## Mg3GeS4 [I-42m], constrained to the Mg3GeSe4 lattice
r²SCAN results
lowest optical phonon at the zone centre (negative if imaginary): 107.7 cm⁻¹
mean electronic relative permittivity: 4.726
long-wavelength refractive index (mean over directions): 2.174
birefringence (extraordinary less ordinary index): -0.036

## MoCoRh5Pb intermetallic [Pmmm], constrained to the MoCoRh5Ga lattice
r²SCAN results
density of states within about 0.2 eV of the Fermi level: 0.641 states/eV per atom

## Lu2Ti2O7 (lutetium titanate) [C2/m], uniaxial ε_[001] = +3%, ε⊥ = 0
HSE06 results
computed smallest direct gap: 5.505 eV
energy relative to the unstrained cell: 7.908 meV/atom
uniaxial stress, positive in tension: 5.901 GPa

## lithium copper rhodium sulfide LiCu2Rh3S6 [R-3]
SCAN results
remark: doubtful: it includes the strain energy of another functional's geometry
formation energy: -0.58 eV per atom

## In2P2S2Te5Se [P1]
r²SCAN results
volume: 32.8 Å³ per atom

## potassium barium titanium oxide KBaTi2O6 [Pmm2]
PBEsol results
remark: without LO-TO splitting
highest zone-center phonon frequency: 613 cm⁻¹

## rutile VO2 [P42/mnm], +1.5% biaxial strain in the (110) plane, other dimensions held
rev-vdW-DF2 results
density of states within about 0.2 eV of the Fermi level: 0.567 states/eV per atom
spin polarisation near the Fermi level: 96.00 %
largest spin moment on one atom: 1.066 μB

## WMo2S2Se4 [Cm]
GFN1-xTB (tight binding) results
volume: 18.6 Å³ per atom